Simulation summary

Q: What does PBEsol+D3 give for Ca2AsCl (R-3m)?
A: The harmonic average of the effective mass of holes over crystal directions is 0.555 m0, the Hill-averaged shear modulus GH is 24.28 GPa, the Hill-averaged Young's modulus is 60.39 GPa, the elastic constant C11 is 79.66 GPa and the elastic constant C12 is 25.14 GPa.

Q: What does PBE+D4 give for tetragonal ordered In0.25Ga0.5Al0.25As (P-4m2, #115)?
A: The harmonic average of the effective mass of holes over crystal directions is 0.073 m0.

Task: estimate the GGA-PBE result for cadmium telluride (-3% strain applied along the [001] axis).
Answer: harmonic average of the effective mass of holes over crystal directions 0.127 m0, strain-induced change in total energy 2.276 meV/atom and applied uniaxial stress (σ > 0 for tension) -0.637 GPa
Measurements on unstrained CdTe (F-43m) find a hole mass of 0.63 m_e.

Q: What does TPSS give for CaCl2-type calcium bromide (Pnnm, #58)?
A: The harmonic average of the effective mass of holes over crystal directions is 2.128 m0.

Q: What does r²SCAN+rVV10 give for 2H-silicon carbide?
A: The harmonic average of the effective mass of holes over crystal directions is 0.695 m0.
Experimentally, SiC (6H, P63mc) has a hole mass of 1 m_e.

Task: estimate the PBE+D3(BJ) result for hexagonal sodium antimonide.
Answer: harmonic average of the effective mass of holes over crystal directions 0.232 m0

Task: estimate the GFN1-xTB (tight binding) result for rock-salt silver chloride (remark: doubtful).
Answer: harmonic average of the effective mass of holes over crystal directions 0.946 m0

Q: What does r²SCAN give for InAlN2 (R3m) (-1.6% biaxial strain in the (0001) plane)?
A: The harmonic average of the effective mass of holes over crystal directions is 0.434 m0, the strain-induced change in total energy is 7.798 meV/atom and the direction-averaged in-plane stress σip (positive for tension) is -5.954 GPa.

Task: estimate the DFT-LDA result for tetragonal ordered Cs0.5Rb0.5H (P4/mmm, #123).
Answer: harmonic average of the effective mass of holes over crystal directions 0.553 m0, Hill-averaged shear modulus GH 8.74 GPa, Hill-averaged Young's modulus 21.49 GPa, largest normal-mode wavenumber at the simulation cell's Brillouin-zone center 613.3 cm-1, excess enthalpy over a mechanical mixture of Fm-3m CsH and Fm-3m RbH 13.72 meV/atom and νH 0.230

Q: What does r²SCAN give for RbLiO (P4/nmm) (remark: doubtful)?
A: The harmonic average of the effective mass of holes over crystal directions is 1.434 m0.

Q: What does LDA (VWN) give for zinc-blende aluminum phosphide?
A: The harmonic average of the effective mass of holes over crystal directions is 0.341 m0.

Q: What does GGA-PBEsol give for pyrite-type ruthenium disulfide (Pa-3, #205)?
A: The harmonic average of the effective mass of holes over crystal directions is 0.898 m0, the Hill-averaged shear modulus GH is 132.4 GPa, the Hill-averaged Young's modulus is 324.6 GPa, the elastic constant C11 is 448.3 GPa and the elastic constant C12 is 71.72 GPa.

Q: What does rev-vdW-DF2 give for Rb3LiI4 (Pm-3m)?
A: The harmonic average of the effective mass of holes over crystal directions is 0.906 m0.

Q: What does GLLB-SC give for B1 calcium selenide (+2.25% strain applied along the [001] axis)?
A: The harmonic average of the effective mass of holes over crystal directions is 0.483 m0.

Q: What does r²SCAN give for tetragonal ordered Ge0.5Si0.5C (P-4m2, #115)?
A: The harmonic average of the effective mass of holes over crystal directions is 0.399 m0.

Q: What does GLLB-SC give for tetragonal ordered Cd0.5Hg0.5S (P-4m2, #115)?
A: The harmonic average of the effective mass of holes over crystal directions is 0.233 m0.

Task: estimate the LAK result for BaAuSF (P4/nmm).
Answer: harmonic average of the effective mass of holes over crystal directions 1.003 m0

Task: estimate the GGA-PBEsol result for wurtzite Si0.5Ge0.5.
Answer: harmonic average of the effective mass of holes over crystal directions 0.171 m0, Hill-averaged shear modulus GH 57.15 GPa, Hill-averaged Young's modulus 138.9 GPa, elastic constant C11 167.2 GPa and elastic constant C12 45.03 GPa

Task: estimate the WC result for fluorite cadmium fluoride (Fm-3m, #225) (at a pressure of 10 GPa).
Answer: harmonic average of the effective mass of holes over crystal directions 2.774 m0

Task: estimate the PW91 result for zinc selenide (ε_biax = +2.25% in the (001) plane, all other strains zero).
Answer: harmonic average of the effective mass of holes over crystal directions 0.196 m0, strain-induced change in total energy 8.428 meV/atom and direction-averaged in-plane stress σip (positive for tension) 2.575 GPa
Experiment gives unstrained ZnSe (zincblende, F-43m) a hole mass of 0.6 m_e.

Q: What does GGA-PBEsol give for rhombohedral potassium azide (R-3m, #166)?
A: The harmonic average of the effective mass of holes over crystal directions is 2.206 m0, the Hill-averaged shear modulus GH is 4.72 GPa, the Hill-averaged Young's modulus is 13.03 GPa, the elastic constant C11 is 22.23 GPa and the elastic constant C12 is 10.30 GPa.

Q: What does GGA-PBEsol give for rhombohedral CsYTe2 (R-3m, #166)?
A: The harmonic average of the effective mass of holes over crystal directions is 0.322 m0, the Hill-averaged shear modulus GH is 17.29 GPa, the Hill-averaged Young's modulus is 43.43 GPa, the elastic constant C11 is 51.32 GPa and the elastic constant C12 is 14.67 GPa.

Q: What does r²SCAN give for rutile SnO2 (P42/mnm)?
A: The harmonic average of the effective mass of holes over crystal directions is 1.409 m0.

Q: What does GGA-PBEsol give for tetragonal boron thiophosphate (I-4, #82)?
A: The harmonic average of the effective mass of holes over crystal directions is 0.539 m0, the Hill-averaged shear modulus GH is 28.18 GPa, the Hill-averaged Young's modulus is 68.10 GPa, the elastic constant C11 is 77.95 GPa and the elastic constant C12 is -2.49 GPa.